DFT results

KNa2NiGe3 (space group Cmcm) / r2SCAN+rVV10 / ratio of the highest to the middle plasma frequency 7.2
Y₈C₃I₁₀ (space group C2/m) / r2SCAN+rVV10 / ratio of the highest to the middle plasma frequency 5.7
Sr3GaGeN2 (space group P21/m) / r2SCAN+rVV10 / ratio of the highest to the middle plasma frequency 7.3
Ca₄NiN₃ (space group Amm2) / r2SCAN+rVV10 / ratio of the highest to the middle plasma frequency 5.2
ScHfI₆ (space group P-31m) / r2SCAN+rVV10 / ratio of the highest to the middle plasma frequency 10.0
NbWO2Br4 (space group Cm) / r2SCAN+rVV10 / ratio of the highest to the middle plasma frequency 6.1
Nb₃AsTeI₅ (space group Pm) / derived from a sum over the Fermi surface (r2SCAN on LDA's structure, without spin-orbit coupling) / ratio of the highest to the middle plasma frequency 3.2
Cs₃Pt₂Ge₂Br (space group Cmcm) / r2SCAN+rVV10 / ratio of the highest to the middle plasma frequency 8.2
K₂RhC₂ (space group P-3m1) / r2SCAN+rVV10 / ratio of the highest to the middle plasma frequency 23.5
KP₂ (space group Cmcm) / r2SCAN+rVV10 / ratio of the highest to the middle plasma frequency 3.6
La₃Si₂I₂ (space group Immm) / r2SCAN+rVV10 / ratio of the highest to the middle plasma frequency 1.7
Ba₂Ge₃Te (space group P2₁/m) / DFT-PBEsol / ratio of the highest to the middle plasma frequency 8.8
Ca4IrN3 (space group P21/m) / DFT-PBEsol / ratio of the highest to the middle plasma frequency 19.5
Y₆C₃I₇ (space group Cm) / r2SCAN+rVV10 / ratio of the highest to the middle plasma frequency 5.3
Cs₆TlPb₈ (space group R-3) / r2SCAN+rVV10 / ratio of the highest to the middle plasma frequency 12.5
Y9C4OI8 (space group Pmmn) / r2SCAN+rVV10 / ratio of the highest to the middle plasma frequency 2.3
WReTe₂ (space group Pm) / derived from a sum over the Fermi surface (r2SCAN on LDA's structure, without spin-orbit coupling) / ratio of the highest to the middle plasma frequency 9.4